Calculations on RbCuNpSe3 [Cmcm] with r2SCAN+rVV10 yield an effective mass of holes in the a direction of 1.8 mₑ, a hole eff. mass (c direction) of 2.2 mₑ and a b-axis hole mass mh,b of 39 mₑ. With r2SCAN+U, we obtain for Ag5Ni2F12 [C2/m] a mh at 16° to [100] of 9.5 mₑ, a b-axis hole mass mh,b of 13 mₑ and a mh at 16° to the (001) plane normal of 31 mₑ. Calculations on LiScGeSe3 [P2_1/m] with r2SCAN+rVV10 yield a b-axis hole mass mh,b of 0.75 mₑ, a hole eff. mass (c direction) of 1.1 mₑ and a hole effective mass along a* of 5.0 mₑ. Calculations on TaPCl10 [P-1] with r2SCAN+rVV10 yield an effective mass of holes at 5° to the b-axis of 2.7 mₑ, a valence-band hole effective mass at an angle of 5° to the reciprocal axis a* of 7.3 mₑ and an effective hole mass along the ab-plane normal of 19 mₑ. Calculations on CuCo2Fe3(PO4)6 [R3] with r2SCAN+U yield an effective hole mass parallel to the ab plane of 3.3 mₑ and a hole eff. mass (c direction) of 6.0 mₑ. Calculations on CsAg2GaF6 [R-3] with r2SCAN yield an effective hole mass parallel to the ab plane of 31 mₑ and a hole eff. mass (c direction) of 24 mₑ. Calculations on CaMg30NiO32 [P4/mmm] with r2SCAN+U yield an effective hole mass parallel to the ab plane of 33 mₑ and a hole eff. mass (c direction) of 0.70 mₑ. With r2SCAN, we obtain for TlHCO2 [Pnna] an effective mass of holes in the a direction of 0.55 mₑ, a b-axis hole mass mh,b of 2.0 mₑ and a hole eff. mass (c direction) of 6.7 mₑ. Calculations on Cs2GeI2Br2 [I4/mmm] with r2SCAN+rVV10 yield an effective hole mass parallel to the ab plane of 0.15 mₑ. Calculations on Sr2Mn2O4Se [Pnma] with r2SCAN yield a hole eff. mass (c direction) of 0.34 mₑ and an effective mass of holes in the a direction of 2.0 mₑ. With r2SCAN, we obtain for SrBeAsH [P3m1] an effective hole mass parallel to the ab plane of 0.76 mₑ and a hole eff. mass (c direction) of 0.96 mₑ. Calculations on OsCl2F2 [Cmmm] with r2SCAN+rVV10 yield a hole eff. mass (c direction) of 0.57 mₑ, a b-axis hole mass mh,b of 3.3 mₑ and an effective mass of holes in the a direction of 30 mₑ. Calculations on Na3GdBr6 [P2_1/c] with r2SCAN+rVV10 yield a mh at 4° to the (001) plane normal of 0.87 mₑ, a mh at 4° to [100] of 4.0 mₑ and a b-axis hole mass mh,b of 5.8 mₑ. Calculations on C12H14CuO7P2 [C2/c] with r2SCAN+rVV10 yield a hole eff. mass (c direction) of 15 mₑ. Calculations on KAgTiBr6 [P-31c] with r2SCAN+rVV10 yield an effective hole mass parallel to the ab plane of 5.6 mₑ and a hole eff. mass (c direction) of 18 mₑ. Calculations on CaAl4S7 [Pmn2_1] with r2SCAN yield a hole eff. mass (c direction) of 1.2 mₑ and an effective mass of holes in the a direction of 19 mₑ.